Simulation summary

formula  symmetry  case  theory  remark  result  measured
AgAuN4Te2  P-1  -  BEEF-vdW  -  calculated VBM–CBM gap 0.36 eV  -
Cd4HgSTe4  R3m, no. 160  -  r2SCAN+SOC  doubtful: the gap is so narrow that the bands may be crossed or inverted  calculated VBM–CBM gap 0.07 eV  -
Mo  -  biaxial ε∥ = -0.8%, (110) plane  GGA-PBEsol  -  electrical resistivity at 300 K 5.1 uOhm cm  unstrained Mo (Im-3m): resistivity 5.2 μΩ cm (293 K)
Al4Pt5W  P4/mmm, no. 123  -  GGA-PBEsol  -  C33 281.0 GPa; C44 83.63 GPa; Voigt-Reuss-Hill Poisson ratio ν_VRH 0.364; aggregate compressional wave velocity VP 4.648 km/s; shear sound speed (polycrystalline) 2.150 km/s; θD from elastic constants 296.4 K  -